Within RPBE, a sheet of SnSb2Te4 is found to have an ionization potential (IP) of 4.66 eV.
Within rev-vdW-DF2, a 2D sheet of PtS2 is found to have an ionization potential (IP) of 6.26 eV.
A sheet of CPH6F was studied in PBE+D3 (remark: doubtful), where its ionization potential (IP) equals 6.64 eV.
A sheet of ZrPtS4 (-1% uniaxial strain in its plane, at right angles to a shortest lattice vector) was studied in PBE, where its ionization potential (IP) equals 6.02 eV.
Within LDA, a 2D sheet of W2MoSe6 (lattice fixed to that of W2MoS6) is found to have an ionization potential (IP) of 5.30 eV.
A 2D sheet of NiO8Cl2 (under an in-plane biaxial strain of +1%) was studied in HSE06, where its ionization potential (IP) equals 9.98 eV.
Within PBE, a sheet of GeSnSSe3 (on the lattice of TiSnSSe3) (remark: doubtful) is found to have an ionization potential (IP) of 5.64 eV.
Within PBE+D2, a sheet of GeSb2Se4 (remark: doubtful) is found to have an ionization potential (IP) of 5.60 eV.
Within r2SCAN, a 2D sheet of BiSbTe3 is found to have an ionization potential (IP) of 5.26 eV.
A 2D sheet of BiSbSe2Te (under an in-plane biaxial strain of +2%) was studied in r2SCAN, where its ionization potential (IP) equals 5.97 eV.
Within WC, a 2D sheet of Cd2ZnCl6 is found to have an ionization potential (IP) of 7.98 eV.
A 2D sheet of ordered MoS1.5Se0.5 was studied in PBE (remark: doubtful), where its ionization potential (IP) equals 5.96 eV.